Relaxed structures from a DFT study of Ti on Al's site at the threading screw (c-type) dislocation in AlN (P63mc)

They can include metastable forms and reference structures, such as a clean host or a free molecule. Learned potentials proposed many of the starting structures, and made any amorphous part.

The defect in the dipole's cell (Al335N336Ti, charge +1), relaxed in r2SCAN:
672
Lattice="17.0646 -18.8737 2.4891 20.2065 18.8737 -2.4891 0 0 9.9566" pbc="T T T"
N 26.641 11.686 -1.416
N 17.375 11.668 -1.334
N 15.838 14.316 -1.321
N 20.457 11.69 -1.208
N 23.55 11.694 -1.236
N 18.906 14.4 -1.104
N 22.001 14.403 -1.051
Al 14.229 9.877 -1.028
Al 26.669 9.886 -0.87
Al 15.802 7.216 -0.828
Al 17.352 9.875 -0.769
Al 15.795 12.523 -0.83
N 20.442 17.107 -0.795
Al 25.115 7.193 -0.742
Al 20.454 9.884 -0.656
Al 23.56 9.889 -0.69
Al 25.116 12.581 -0.675
Al 17.35 4.5 -0.559
Al 18.902 7.186 -0.65
Al 22.009 7.188 -0.621
Al 18.899 12.576 -0.627
Al 22.007 12.583 -0.576
Al 20.456 4.494 -0.467
Al 23.572 4.492 -0.518
Al 17.339 15.253 -0.521
Al 20.451 15.274 -0.392
Al 18.907 1.807 -0.233
Al 22.018 1.805 -0.222
N 34.379 1.818 -0.222
N 4.912 4.507 -0.109
Al 1.802 0.886 0.092
Al 4.896 0.884 0.089
N 31.213 1.859 0.053
N 7.979 4.613 0.093
Al 14.121 -0.922 0.197
Al 7.939 0.928 0.247
Al 35.967 0.883 0.151
N 9.334 2.073 0.169
N 32.839 4.525 0.235
Al 26.56 -0.925 0.292
Al 32.786 0.93 0.293
N 9.598 7.204 0.397
Al 15.77 -3.577 0.494
Al 25.073 -3.6 0.521
Al 6.453 3.596 0.479
N 11.155 9.888 0.538
N 11.065 -4.496 0.601
N 11.16 4.501 0.583
N 29.778 -4.514 0.662
Al 29.677 -1.516 0.728
Al 11.065 1.498 0.67
N 29.716 4.506 0.701
Al 12.666 -3.524 0.824
Al 7.978 6.346 0.804
N 12.71 7.201 0.755
Al 26.594 -6.355 0.887
Al 28.06 -3.785 0.936
Al 31.319 3.545 0.924
Al 9.448 3.769 0.878
N 28.189 7.194 0.889
N 14.257 9.898 0.874
N 12.875 1.959 1.035
N 26.632 9.879 1.029
N 7.974 -4.482 1.055
N 31.478 -1.989 1.104
N 26.627 4.485 1.136
N 14.284 4.551 1.092
N 15.818 7.209 1.073
N 17.359 9.9 1.13
N 15.797 12.606 1.066
Al 11.131 -6.278 1.181
N 9.558 -1.733 1.221
Al 11.118 6.299 1.162
N 25.085 7.187 1.154
N 20.449 9.895 1.245
N 23.54 9.896 1.21
N 25.087 12.598 1.227
Al 9.572 -8.982 1.324
Al 29.732 -6.318 1.26
N 4.896 -4.473 1.345
N 28.204 1.735 1.287
N 17.35 4.471 1.34
Al 29.782 6.292 1.293
N 18.903 7.182 1.251
N 21.997 7.183 1.281
Al 12.672 8.991 1.313
N 18.899 12.608 1.273
N 21.993 12.604 1.324
N 20.447 4.471 1.435
N 23.547 4.474 1.385
N 17.336 15.31 1.37
Al 9.563 -3.614 1.511
N 6.424 -1.773 1.526
Al 28.221 8.988 1.472
Al 14.217 11.681 1.47
N 20.438 15.305 1.507
Al 8.014 -6.295 1.552
Al 31.31 -3.716 1.598
N 34.401 -1.762 1.635
N 15.774 1.746 1.576
N 25.073 1.773 1.572
Al 28.214 3.623 1.59
Al 12.706 3.678 1.554
Al 14.237 6.339 1.571
Al 26.663 6.301 1.645
Al 15.787 9.001 1.617
N 3.343 -1.768 1.668
N 18.885 1.766 1.668
N 21.991 1.768 1.679
Al 25.105 8.985 1.72
Al 17.337 11.685 1.745
Al 26.65 11.655 1.666
Al 15.763 14.381 1.739
Al 17.336 6.293 1.81
Al 18.894 8.986 1.797
Al 22.001 8.988 1.834
Al 23.552 11.684 1.842
Al 6.465 -3.607 1.915
Al 15.775 3.604 1.911
Al 20.447 6.29 1.911
Al 23.555 6.293 1.863
Al 20.444 11.684 1.869
N 17.307 -0.931 1.99
N 20.43 -0.925 1.981
N 23.532 -0.932 2.016
N 1.791 0.925 1.992
N 4.896 0.931 1.995
N 35.946 0.927 2.044
Al 25.109 3.609 1.968
Al 18.88 14.379 1.973
Al 21.996 14.379 2.026
Al 3.355 -3.599 2.074
N 14.098 -0.977 2.117
N 7.943 0.942 2.112
Al 18.887 3.598 2.073
Al 21.998 3.599 2.09
Al 32.755 -1 2.19
Al 7.88 -0.885 2.221
N 26.563 -0.938 2.157
Al 10.669 -0.715 2.202
Al 29.34 0.735 2.249
Al 14.14 0.945 2.184
N 32.757 0.923 2.227
N 18.865 -14.374 2.335
N 18.875 -3.61 2.259
N 21.988 -3.612 2.277
Al 4.89 -0.91 2.335
Al 17.32 0.909 2.334
Al 26.526 0.891 2.275
Al 20.426 17.069 2.274
N 15.746 -14.368 2.436
N 20.431 -6.294 2.438
N 15.755 -3.617 2.389
N 25.096 -3.621 2.427
Al 1.795 -0.908 2.377
Al 35.952 -0.912 2.377
Al 20.433 0.909 2.368
Al 23.528 0.909 2.36
N 10.975 1.002 2.433
N 6.471 3.622 2.385
N 17.316 -11.683 2.518
N 20.426 -11.678 2.485
N 18.875 -8.987 2.52
N 17.32 -6.297 2.492
N 23.545 -6.303 2.534
N 29.577 -1.002 2.485
N 23.522 -11.648 2.602
N 15.768 -8.996 2.635
N 21.981 -8.978 2.552
N 14.203 -11.667 2.701
N 25.1 -8.998 2.732
N 14.209 -6.335 2.692
N 12.637 -3.678 2.729
Al 15.744 -1.767 2.727
Al 18.872 -1.781 2.664
Al 21.977 -1.783 2.683
Al 3.351 1.783 2.675
N 9.552 3.698 2.738
N 8.024 6.327 2.704
N 26.644 -6.328 2.788
N 28.161 -3.698 2.794
Al 25.051 -1.788 2.81
Al 6.433 1.786 2.773
Al 34.393 1.761 2.797
N 31.292 3.67 2.828
Al 17.319 -15.29 2.883
Al 20.421 -15.294 2.856
N 12.642 -8.986 2.891
Al 20.428 -4.478 2.913
Al 18.877 -12.594 3.035
N 11.078 -11.671 3.006
Al 17.329 -4.476 2.967
Al 23.526 -4.487 2.998
Al 9.491 1.852 3.043
Al 4.907 4.486 2.966
Al 14.217 -15.281 3.064
Al 15.776 -12.586 3.143
Al 21.97 -12.587 3.079
Al 17.334 -9.893 3.147
Al 20.427 -9.886 3.107
Al 18.882 -7.182 3.071
Al 21.974 -7.178 3.097
N 11.082 -6.297 3.082
Al 28.068 -1.853 3.057
N 11.16 6.278 3.063
Al 23.512 -9.873 3.221
N 9.533 -8.985 3.223
Al 15.791 -7.199 3.195
N 29.773 -6.281 3.161
Al 14.243 -4.534 3.176
Al 7.976 4.523 3.224
N 29.739 6.303 3.195
N 12.711 8.973 3.213
Al 14.232 -9.88 3.331
Al 25.065 -7.204 3.277
Al 26.585 -4.528 3.286
Al 12.726 -1.955 3.314
Al 32.895 4.541 3.27
Al 12.675 -12.569 3.393
N 9.419 -3.721 3.38
Al 31.386 1.95 3.412
N 28.191 8.993 3.372
N 14.263 11.677 3.366
Al 26.631 -9.882 3.471
Al 12.679 -7.194 3.48
N 7.953 -6.326 3.453
N 31.263 -3.51 3.524
N 12.673 3.524 3.452
N 28.091 3.706 3.464
N 14.252 6.272 3.465
N 26.615 6.325 3.546
Al 9.566 7.191 3.468
N 15.809 8.978 3.515
Al 11.123 -9.886 3.63
Al 28.177 -7.197 3.579
N 25.081 8.994 3.62
Al 11.124 9.886 3.619
N 17.363 11.684 3.639
N 26.632 11.673 3.567
N 15.825 14.392 3.615
Al 11.099 -4.507 3.666
Al 11.075 4.495 3.681
N 17.352 6.268 3.708
N 18.906 8.976 3.696
N 21.997 8.984 3.735
N 23.545 11.7 3.742
Al 9.565 -7.202 3.839
Al 29.655 -4.514 3.758
N 6.421 -3.574 3.824
N 10.96 -1.372 3.798
N 15.791 3.562 3.802
Al 29.753 4.518 3.764
N 20.448 6.272 3.811
N 23.539 6.275 3.766
Al 12.664 7.187 3.844
N 20.452 11.693 3.77
N 29.635 1.312 3.888
N 25.083 3.571 3.878
N 18.9 14.404 3.875
N 22.001 14.407 3.927
N 3.33 -3.571 3.974
N 18.892 3.571 3.971
N 21.99 3.57 3.99
Al 28.217 7.209 3.958
Al 14.226 9.879 3.953
N 32.635 -0.986 4.13
N 7.896 -0.867 4.069
N 14.132 0.866 4.098
N 26.563 0.859 4.125
Al 14.201 4.485 4.146
Al 15.778 7.187 4.149
Al 26.661 9.881 4.111
Al 15.787 12.57 4.127
Al 7.963 -4.59 4.172
Al 9.283 -2.051 4.204
Ti 30.892 -1.699 4.232
N 4.87 -0.877 4.235
N 17.317 0.876 4.226
Al 26.619 4.586 4.245
Al 25.093 7.217 4.238
Al 17.34 9.879 4.204
N 20.453 17.109 4.175
N 1.774 -0.879 4.276
N 35.915 -0.875 4.27
N 20.435 0.879 4.267
N 23.53 0.873 4.26
Al 12.467 1.764 4.254
Al 27.946 2.037 4.274
Al 18.888 7.185 4.326
Al 20.446 9.885 4.322
Al 23.552 9.897 4.289
Al 25.115 12.584 4.303
Al 4.896 -4.501 4.424
Al 17.319 4.491 4.416
Al 21.997 7.192 4.358
Al 18.894 12.579 4.351
Al 22.003 12.586 4.403
Al 20.438 4.494 4.511
Al 23.545 4.5 4.463
Al 17.34 15.268 4.457
N 15.812 -1.823 4.622
N 18.904 -1.81 4.563
N 22.024 -1.81 4.584
Al 34.334 -1.815 4.648
N 3.371 1.809 4.576
Al 15.714 1.801 4.596
Al 20.454 15.276 4.584
Al 6.425 -1.807 4.663
N 25.176 -1.81 4.713
N 6.511 1.808 4.674
Al 18.869 1.805 4.738
Al 25.076 1.804 4.706
N 34.44 1.832 4.7
N 17.31 -15.261 4.782
N 20.423 -15.262 4.757
N 20.451 -4.496 4.814
Al 3.336 -1.807 4.752
Al 21.985 1.805 4.762
N 18.876 -12.577 4.935
N 17.337 -4.504 4.866
N 23.577 -4.5 4.902
N 28.398 -1.851 4.925
N 9.693 1.856 4.9
N 4.936 4.498 4.869
N 14.192 -15.264 4.958
N 15.76 -12.574 5.042
N 21.985 -12.57 4.98
N 17.33 -9.893 5.047
N 20.437 -9.882 5.008
N 18.888 -7.192 4.971
N 22 -7.185 4.998
N 23.545 -9.874 5.12
N 15.79 -7.223 5.094
N 14.269 -4.61 5.072
N 12.913 -2.07 5.147
Al 17.355 -0.883 5.062
Al 20.455 -0.885 5.058
Al 23.575 -0.883 5.103
Al 1.816 0.886 5.07
Al 4.93 0.881 5.078
Al 35.992 0.885 5.115
N 8.056 4.514 5.114
Al 17.312 -17.089 5.186
N 14.211 -9.872 5.229
N 25.115 -7.2 5.174
N 26.701 -4.51 5.178
Al 14.31 -0.926 5.223
Al 26.787 -0.922 5.219
Al 8.124 0.922 5.177
N 32.911 4.625 5.169
N 12.652 -12.536 5.284
Al 18.895 -3.577 5.338
N 31.537 2.106 5.252
Al 18.875 -14.392 5.412
N 26.67 -9.887 5.369
N 12.649 -7.2 5.382
Al 22 -3.579 5.355
Al 32.956 1.048 5.403
N 9.611 7.192 5.366
Al 15.774 -14.391 5.511
N 11.091 -9.883 5.53
N 28.24 -7.199 5.476
Al 20.438 -6.275 5.517
Al 15.796 -3.593 5.455
Al 25.107 -3.582 5.52
Al 6.477 3.579 5.473
N 11.158 9.879 5.518
Al 17.335 -11.692 5.596
Al 20.427 -11.686 5.563
Al 18.886 -8.983 5.597
Al 21.978 -8.975 5.632
Al 17.344 -6.283 5.567
Al 23.54 -6.28 5.617
N 11.087 -4.496 5.566
N 29.817 -4.496 5.649
Al 11.182 -1.498 5.649
N 11.18 4.498 5.575
Al 23.514 -11.671 5.69
Al 15.799 -8.996 5.715
N 9.536 -7.195 5.74
N 29.73 4.513 5.668
N 12.707 7.187 5.741
Al 14.238 -11.666 5.773
Al 25.082 -8.989 5.811
Al 14.27 -6.343 5.786
Al 29.824 1.523 5.757
Al 9.579 3.526 5.8
Al 8.018 6.291 5.775
Al 26.642 -6.296 5.859
Al 12.8 -3.767 5.858
Al 28.213 -3.527 5.873
N 28.186 7.213 5.859
N 14.261 9.878 5.851
Al 12.68 -8.987 5.969
N 9.37 -1.956 6.016
Al 31.441 3.805 5.97
N 14.271 4.482 6.028
N 15.813 7.184 6.045
N 26.642 9.903 6.011
N 15.843 12.541 6.027
Al 11.126 -11.671 6.091
Al 11.129 -6.295 6.146
N 7.962 -4.547 6.076
N 28.02 1.963 6.089
N 25.08 7.211 6.138
N 17.369 9.873 6.103
N 12.686 1.735 6.193
N 26.612 4.554 6.15
Al 11.115 6.279 6.152
N 18.906 7.174 6.227
N 20.454 9.891 6.223
N 23.543 9.905 6.189
N 25.1 12.61 6.202
Al 9.573 -8.985 6.299
Al 29.738 -6.287 6.256
N 4.894 -4.467 6.324
N 31.33 -1.693 6.294
N 17.35 4.473 6.319
Al 29.776 6.317 6.262
N 21.999 7.183 6.259
Al 12.674 8.979 6.291
N 18.914 12.595 6.253
N 22.003 12.605 6.303
N 20.453 4.469 6.412
N 23.549 4.47 6.363
Al 14.237 11.66 6.435
N 17.377 15.3 6.365
Al 9.541 -3.675 6.537
N 34.424 -1.759 6.548
N 15.822 1.773 6.5
Al 12.683 3.615 6.484
Al 14.232 6.294 6.524
Al 28.227 9.004 6.451
N 20.465 15.304 6.483
Al 8.009 -6.336 6.555
Al 31.314 -3.605 6.558
N 6.471 -1.744 6.559
N 25.123 1.744 6.603
N 18.904 1.768 6.64
Al 28.184 3.688 6.62
Al 26.657 6.345 6.645
Al 15.789 8.981 6.589
Al 26.675 11.691 6.645
N 3.357 -1.764 6.652
N 22.011 1.764 6.663
Al 25.109 9.006 6.702
Al 17.362 11.648 6.721
Al 15.845 14.275 6.725
Al 17.339 6.29 6.787
Al 23.559 6.294 6.841
Al 18.902 8.974 6.774
Al 22.007 8.988 6.812
Al 20.458 11.679 6.847
Al 23.565 11.692 6.82
Al 6.471 -3.602 6.894
Al 15.782 3.607 6.888
Al 25.117 3.605 6.947
Al 20.451 6.287 6.889
N 17.353 -0.93 6.967
N 20.461 -0.926 6.959
N 23.588 -0.934 6.997
N 1.815 0.926 6.97
N 4.938 0.932 6.973
N 35.979 0.937 7.02
Al 18.893 3.599 7.047
Al 18.915 14.368 6.951
Al 22.018 14.379 7.004
N 17.319 -17.062 7.085
Al 3.359 -3.597 7.056
N 26.81 -0.988 7.136
N 14.305 -0.941 7.088
N 8.147 0.978 7.097
Al 22.005 3.597 7.071
N 18.893 -3.611 7.238
Al 8.107 -0.943 7.166
Al 11.578 0.718 7.177
Al 14.367 0.886 7.196
Al 26.743 0.94 7.218
N 32.939 0.965 7.223
N 18.88 -14.375 7.313
N 22.008 -3.614 7.254
Al 4.927 -0.907 7.317
Al 32.998 -0.871 7.292
Al 30.224 -0.675 7.289
Al 17.358 0.91 7.308
Al 20.453 0.908 7.346
Al 23.567 0.907 7.344
Al 20.476 17.066 7.26
N 15.772 -14.357 7.411
N 20.441 -6.297 7.417
N 15.779 -3.619 7.361
N 25.127 -3.622 7.413
N 11.273 -0.998 7.41
Al 1.813 -0.907 7.355
Al 35.989 -0.903 7.352
N 6.491 3.618 7.368
N 17.328 -11.679 7.496
N 20.438 -11.682 7.464
N 18.883 -8.988 7.498
N 21.992 -8.987 7.531
N 17.331 -6.299 7.468
N 23.556 -6.302 7.515
N 29.91 1.036 7.53
N 23.547 -11.678 7.586
N 15.778 -8.985 7.615
Al 18.901 -1.781 7.645
Al 3.376 1.783 7.65
N 14.227 -11.635 7.673
N 25.106 -9.005 7.707
N 14.226 -6.321 7.686
N 26.663 -6.342 7.748
N 12.696 -3.694 7.717
Al 15.817 -1.784 7.748
Al 22.009 -1.784 7.657
Al 25.139 -1.773 7.743
Al 6.503 1.768 7.708
N 9.609 3.679 7.705
N 8.036 6.335 7.666
Al 20.436 -15.295 7.834
N 28.241 -3.684 7.774
Al 34.476 1.809 7.842
N 31.342 3.713 7.829
Al 17.335 -15.289 7.861
N 12.647 -8.976 7.869
Al 17.344 -4.481 7.942
Al 20.442 -4.479 7.891
Al 4.918 4.478 7.948
Al 14.244 -15.246 8.027
Al 18.886 -12.593 8.014
N 11.089 -11.657 7.994
Al 18.889 -7.183 8.049
N 11.088 -6.272 8.047
Al 23.543 -4.482 7.981
Al 12.756 -1.849 8.021
Al 15.789 -12.574 8.117
Al 21.982 -12.596 8.06
Al 17.341 -9.889 8.126
Al 20.433 -9.889 8.086
Al 21.983 -7.182 8.075
N 11.163 6.297 8.054
Al 23.525 -9.891 8.197
N 9.537 -8.965 8.201
Al 15.803 -7.192 8.182
Al 25.076 -7.208 8.245
N 29.783 -6.306 8.155
Al 14.273 -4.518 8.204
Al 26.627 -4.543 8.216
Al 31.392 1.882 8.155
Al 8.004 4.534 8.153
N 29.739 6.29 8.162
N 12.712 8.981 8.19
Al 14.243 -9.859 8.311
Al 9.52 1.956 8.292
Al 32.924 4.541 8.303
N 14.265 11.668 8.337
Al 12.714 -12.51 8.378
Al 26.634 -9.895 8.446
N 7.994 -6.268 8.45
N 31.445 -3.724 8.427
N 9.573 -3.52 8.434
Al 28.149 -1.962 8.354
N 12.826 3.722 8.354
N 14.292 6.326 8.425
N 28.195 8.985 8.35
Al 12.683 -7.182 8.453
N 28.222 3.532 8.518
N 26.65 6.278 8.541
Al 9.566 7.191 8.451
N 15.821 8.992 8.491
Al 11.126 -9.868 8.611
Al 28.185 -7.205 8.561
Al 11.147 4.507 8.64
N 25.095 8.983 8.6
Al 11.119 9.874 8.596
Al 11.172 -4.49 8.664
Al 29.77 -4.522 8.716
N 17.365 6.276 8.69
N 23.552 6.269 8.741
N 18.915 8.973 8.676
N 22.004 8.98 8.713
Al 9.583 -7.181 8.83
N 6.455 -3.559 8.785
N 11.285 1.375 8.774
N 15.823 3.575 8.798
N 25.109 3.561 8.84
Al 29.812 4.513 8.766
N 20.46 6.27 8.79
Al 12.68 7.199 8.81
N 29.91 -1.375 8.852
N 18.913 3.571 8.947
Al 28.23 7.198 8.948
N 3.355 -3.569 8.954
N 14.347 0.868 9.044
N 22.01 3.57 8.97
Al 8.046 -4.482 9.129
N 8.115 -0.863 9.081
N 32.972 -0.872 9.139
N 26.755 0.856 9.132
Al 14.283 4.59 9.145
Al 31.588 -2.061 9.247
Al 9.781 -1.762 9.238
N 4.931 -0.874 9.21
N 17.373 0.877 9.207
N 20.463 0.879 9.245
N 23.578 0.874 9.237
Al 12.962 2.053 9.179
Al 26.687 4.494 9.208
N 1.813 -0.878 9.253
N 35.995 -0.875 9.252
Al 28.4 1.774 9.298
Al 4.929 -4.489 9.399
N 18.873 -1.808 9.546
N 3.347 1.812 9.549
Al 6.534 -1.799 9.579
N 15.733 -1.807 9.649
N 21.987 -1.813 9.555
N 25.075 -1.828 9.638
N 6.437 1.825 9.604
Al 15.82 1.807 9.636
Al 25.168 1.802 9.625
N 20.435 -15.262 9.733
Al 3.381 -1.804 9.723
Al 34.459 -1.816 9.694
N 17.322 -15.258 9.762
N 17.311 -4.496 9.845
N 20.432 -4.497 9.791
N 14.216 -15.241 9.929
N 18.878 -12.574 9.914
N 23.543 -4.51 9.88
N 12.549 -1.854 9.879
N 15.766 -12.562 10.018
N 21.988 -12.577 9.96
N 17.323 -9.882 10.026
N 20.432 -9.883 9.987
N 18.875 -7.188 9.95
N 21.986 -7.191 9.974
Al 20.43 -0.884 10.036
N 23.536 -9.884 10.094
N 15.765 -7.192 10.079
N 25.084 -7.234 10.145
N 26.603 -4.624 10.11
N 14.19 -4.511 10.094
Al 17.316 -0.88 10.051
Al 23.525 -0.885 10.067
Al 17.337 -17.086 10.167
N 14.208 -9.865 10.21
N 27.956 -2.082 10.191
N 12.666 -12.537 10.277
N 26.664 -9.892 10.348
Al 18.876 -3.576 10.316
Al 21.979 -3.58 10.333
Al 18.884 -14.39 10.391
N 12.635 -7.19 10.351
Al 15.789 -14.375 10.491
Al 20.429 -11.687 10.541
N 11.09 -9.879 10.508
N 28.218 -7.213 10.464
Al 17.331 -6.274 10.55
Al 20.428 -6.275 10.495
Al 17.336 -11.683 10.575
Al 18.882 -8.979 10.577
Al 21.973 -8.979 10.608
Al 23.525 -6.29 10.589
Al 23.517 -11.677 10.659
Al 15.789 -8.978 10.695
N 9.539 -7.188 10.727
Al 14.245 -11.659 10.762
Al 25.068 -9.008 10.787
Al 14.228 -6.289 10.758
Al 12.677 -8.976 10.947
Al 11.127 -11.671 11.065
N 17.299 -17.062 12.067
